First-principles data

With r2SCAN+rVV10, we obtain for a P-on-O substitution (next to 1 Ca, 1 O and 2 Zr) in CaZr2TeO8 (Cmmm) (P doping level: 12.5%) a total magnetic moment per cell of 1 μB and a highest spin magnetic moment among all atomic sites of 0.355 μB.

Calculations on a neutral Al-on-P antisite in GaAlPAs (P3m1) (36-atom cell) with PBEsol+D3(BJ) (remark: doubtful: the moment doesn't fit the electron count, so bands are partly filled on this k-mesh) yield a total magnetic moment per cell of 0.745 μB and a highest spin magnetic moment among all atomic sites of 0.223 μB.

Calculations on Si substituting for N (site 2 of 3) in Zn3MoN4 (Pmn21) (1 in 16) with r2SCAN+rVV10 yield a total magnetic moment per cell of 1 μB and a highest spin magnetic moment among all atomic sites of 0.178 μB.

Calculations on a La-on-Ba substitution in rhombohedral Ba2BiTaO6 (1-in-8 replacement) with r2SCAN meta-GGA yield a total magnetic moment per cell of 1 μB and a highest spin magnetic moment among all atomic sites of 0.159 μB.

With r2SCAN+rVV10, we obtain for a neutral Ti monovacancy in LiTiP2O7 (P2_1) (supercell of 44 atoms) a total magnetic moment per cell of 0.000 μB and a highest spin magnetic moment among all atomic sites of 0.000 μB.

Calculations on neutral antisite Al on the As sublattice in Al3P2As (P-4m2) (supercell of 48 atoms) with DFT-LDA (remark: doubtful) yield a total magnetic moment per cell of 0.389 μB and a highest spin magnetic moment among all atomic sites of 0.042 μB.

With DFT (PBEsol), we obtain for Cu substituting for Si in ZnSiO3 (Ibam) (1 in 8) a total magnetic moment per cell of 1 μB and a highest spin magnetic moment among all atomic sites of 0.238 μB.

Calculations on a Ge-on-Mo substitution in α-MoO3 (Pnma) (Ge doping level: 12.5%) with rVV10 (remark: doubtful: the cell isn't fully relaxed) yield a total magnetic moment per cell of 2 μB and a highest spin magnetic moment among all atomic sites of 0.897 μB.

Calculations on neutral interstitial H in BaPbF6 (R-3m) (supercell of 24 atoms) with PBEsol+D3(BJ) yield a total magnetic moment per cell of 0.999 μB and a highest spin magnetic moment among all atomic sites of 0.277 μB.

With vdW-DF2, we obtain for Na substituting for Ta in B-Ta2O5 (C2/c) (1 in 8) a total magnetic moment per cell of 4 μB and a highest spin magnetic moment among all atomic sites of 1.268 μB.

Calculations on a neutral Te monovacancy (site 2 of 4) in RbSc5Te8 (C2/m) (supercell of 28 atoms) with rVV10 (remark: doubtful: the moment doesn't fit the electron count, so bands are partly filled on this k-mesh) yield a total magnetic moment per cell of 1.201 μB and a highest spin magnetic moment among all atomic sites of 0.126 μB.

With SOGGA, we obtain for Co substituting for Ni (site 1 of 3) in Mg2CeNi9 (R-3m) (1 in 36) (remark: doubtful) a total magnetic moment per cell of 6.274 μB.

Calculations on a Li-on-Cu substitution in a sheet of CuGeO3 (1-in-6 replacement) with BLYP yield a total magnetic moment per cell of 4 μB and a highest spin magnetic moment among all atomic sites of 0.565 μB.

Calculations on a P-on-O substitution in delafossite AgAlO2 (R-3m) (1-in-26 replacement) with DFT (PBEsol) yield a total magnetic moment per cell of 1 μB and a highest spin magnetic moment among all atomic sites of 0.315 μB.

With TM, we obtain for a neutral Sr monovacancy (site 3 of 3) in Sr3Ga3N5 (P-1) (supercell of 44 atoms) a total magnetic moment per cell of 2 μB and a highest spin magnetic moment among all atomic sites of 0.463 μB.

With r2SCAN meta-GGA, we obtain for a Bi-on-Sn substitution in Mg2SnSiP4 (I-4) (1-in-8 replacement) a total magnetic moment per cell of 1 μB and a highest spin magnetic moment among all atomic sites of 0.117 μB.

Calculations on neutral interstitial H in Ra2MnF6 (P-3m1) (supercell of 27 atoms) with r2SCAN meta-GGA yield a total magnetic moment per cell of 16 μB and a highest spin magnetic moment among all atomic sites of 4.595 μB.

Calculations on a neutral Sr monovacancy (site 1 of 2) in Sr8AuAs5 (I-4) (supercell of 28 atoms) with r2SCAN meta-GGA yield a total magnetic moment per cell of 2 μB and a highest spin magnetic moment among all atomic sites of 0.443 μB.

Calculations on neutral antisite Sc on the Co sublattice in Sc3CoZn2 (P4/mmm) (supercell of 24 atoms) with BEEF-vdW (remark: doubtful) yield a total magnetic moment per cell of 0.166 μB.

Calculations on a neutral As monovacancy (8-fold site) in RbBe4As3 (P4/mmm) (supercell of 64 atoms) with PBE0 yield a total magnetic moment per cell of 1 μB and a highest spin magnetic moment among all atomic sites of 0.017 μB.

Calculations on an I-on-Se substitution (site 4 of 4) in HfZrS2Se2 (P3m1) (1-in-16 replacement) with vdW-DF2 (remark: doubtful) yield a total magnetic moment per cell of 0.284 μB and a highest spin magnetic moment among all atomic sites of 0.058 μB.

With WC, we obtain for neutral antisite Pb on the Ru sublattice in PbRu2O6 (P-31m) (supercell of 27 atoms) (remark: doubtful: a missing or small moment may come from starting with too little spin, or none) a total magnetic moment per cell of 0.009 μB and a highest spin magnetic moment among all atomic sites of 0.002 μB.

Calculations on a Ta-on-Sc substitution in Sc2ZrCo3 (P4/mmm) (1-in-8 replacement) with HSE06 hybrid DFT (remark: doubtful) yield a total magnetic moment per cell of 6.96 μB.

Calculations on a Re-on-Sn substitution in chalcopyrite ZnSnAs2 (1-in-8 replacement) with r2SCAN+D3(BJ) yield a total magnetic moment per cell of 1 μB and a highest spin magnetic moment among all atomic sites of 0.580 μB.